Simulation summary

Formula; Space group; Case; Theory; Remark; Result
rock-salt magnesium monoxide; -; Li dopant on a Mg site (Li_Mg), charge 0, spin 1/2, about C4v symmetry, nucleus: O with 6 Mg at 2.08 to 2.14 Å, 2.94 Å from the atom with the most spin, mean of 4 alike; HSE06 hybrid DFT; HSE06, which gave the structure, may spread the hole too far; "isotropic ¹⁷O hyperfine coupling a -2.17 MHz; axial ¹⁷O hyperfine coupling b (A∥ = a + 2b) -6.07 MHz; quadrupole coupling eQVzz/h of ¹⁷O -0.83 MHz; field-gradient asymmetry η 0.44; net spin on the atom (in its Voronoi cell) 0.034 electrons; net s spin on the atom (in its PAW sphere) 0.001 electrons"
monoclinic ZrO2; P21/c; Li on Zr's site, charge -2, spin 1/2, about C1 symmetry, nucleus: O with 3 Zr at 2.05 to 2.20 Å, 2.72 Å from the atom with the most spin; DD-PBE0 on HSE06 geometries; this charge is never the stable one; "isotropic ¹⁷O hyperfine coupling a -9.74 MHz; axial ¹⁷O hyperfine coupling b (A∥ = a + 2b) -7.98 MHz; net spin on the atom (in its Voronoi cell) 0.045 electrons"
α-aluminum(III) oxide; R-3c; interstitial Ir atom (Ir_i), charge -2, spin 1/2, about C1 symmetry, nucleus: O with 4 Al at 1.88 to 2.02 Å, 2.51 Å from the atom with the most spin; PBEsol on HSE06 geometries; a lower, rearranged state exists; "isotropic ¹⁷O hyperfine coupling a -127 MHz; axial ¹⁷O hyperfine coupling b (A∥ = a + 2b) -14.3 MHz; quadrupole coupling eQVzz/h of ¹⁷O 1.73 MHz; net spin on the atom (in its Voronoi cell) 0.115 electrons"
bixbyite yttrium sesquioxide; -; N–Ca defect pair (N_O–Ca_Y), charge -1, spin 1/2, on the Y site with 6 O at a mean 2.28 Å, about C1 symmetry, nucleus: O with 3 Y at 2.23 to 2.29 Å and 1 Ca at 2.31 Å, 3.03 Å from the atom with the most spin; r2SCAN on HSE06 geometries; in a test radical the isotropic part was over 25% off the all-electron value; "isotropic ¹⁷O hyperfine coupling a -5.09 MHz; axial ¹⁷O hyperfine coupling b (A∥ = a + 2b) -3.31 MHz"
HfO2; Pca21; Ti on Hf's site next to Zr on Hf's site, charge +1, spin 1/2, about C1 symmetry, nucleus: O with 1 Ti at 1.88 Å, 1 Hf at 2.22 Å and 1 Zr at 2.51 Å, 2.3 Å from the atom with the most spin; PBEsol on HSE06 geometries; "a lower, rearranged state exists; the electron may be partly the host's own"; "isotropic ¹⁷O hyperfine coupling a -25.0 MHz; axial ¹⁷O hyperfine coupling b (A∥ = a + 2b) -49.5 MHz; quadrupole coupling eQVzz/h of ¹⁷O -4.64 MHz; net spin on the atom (in its Voronoi cell) 0.326 electrons"
zircon-type hafnium(IV) silicate; -; Cu dopant on a Hf site (Cu_Hf), charge 0, spin 3/2, about Cs symmetry, nucleus: O with 1 Si at 1.63 Å, 1 Cu at 1.99 Å and 1 Hf at 2.14 Å, 1.99 Å from the atom with the most spin, mean of 2 alike; PBEsol on HSE06 geometries; "a lower, rearranged state exists; the ground state is unsure"; "isotropic ¹⁷O hyperfine coupling a -15.4 MHz; axial ¹⁷O hyperfine coupling b (A∥ = a + 2b) -12.5 MHz; quadrupole coupling eQVzz/h of ¹⁷O 5.00 MHz; net spin on the atom (in its Voronoi cell) 0.224 electrons"
hafnium zirconate; Pc; Pt dopant on a Hf site (Pt_Hf), polar orthorhombic phase, Hf and Zr in alternate (001) planes, charge -1, spin 1/2, about C1 symmetry, nucleus: O with 1 Pt at 2.07 Å, 2 Zr at 2.18 to 2.27 Å and 1 Hf at 2.26 Å, 2.07 Å from the atom with the most spin; HSE06 hybrid DFT; -; "isotropic ¹⁷O hyperfine coupling a -8.15 MHz; axial ¹⁷O hyperfine coupling b (A∥ = a + 2b) -2.35 MHz; quadrupole coupling eQVzz/h of ¹⁷O -4.48 MHz; field-gradient asymmetry η 0.29; net spin on the atom (in its Voronoi cell) 0.011 electrons; net s spin on the atom (in its PAW sphere) 0.001 electrons"
α-quartz silicon(IV) oxide; -; Cu–Mg defect pair (Cu_i–Mg_Si), charge +2, spin 3/2, about C1 symmetry, nucleus: O with 1 Si at 1.62 Å, 1 Mg at 1.91 Å and 1 Cu at 1.92 Å, 3.24 Å from the atom with the most spin; HSE06 hybrid DFT; -; "isotropic ¹⁷O hyperfine coupling a -16.1 MHz; axial ¹⁷O hyperfine coupling b (A∥ = a + 2b) -5.21 MHz; net spin on the atom (in its Voronoi cell) 0.094 electrons; net s spin on the atom (in its PAW sphere) 0.006 electrons; net p spin on the atom (in its PAW sphere) 0.081 electrons"
beta-gallium sesquioxide; C2/m; Ti–C defect pair (Ti_Ga–C_O), charge 0, spin 1/2, on the Ga site with 6 O at a mean 2.00 Å and the O site with 3 Ga at a mean 1.87 Å, about Cs symmetry, nucleus: O with 3 Ga at 1.87 to 2.08 Å and 1 Ti at 2.14 Å, 2.86 Å from the atom with the most spin, mean of 2 alike; DD-PBE0 on HSE06 geometries; this charge is never the stable one; "isotropic ¹⁷O hyperfine coupling a -3.98 MHz; axial ¹⁷O hyperfine coupling b (A∥ = a + 2b) -1.84 MHz; quadrupole coupling eQVzz/h of ¹⁷O -2.56 MHz; net spin on the atom (in its Voronoi cell) 0.010 electrons"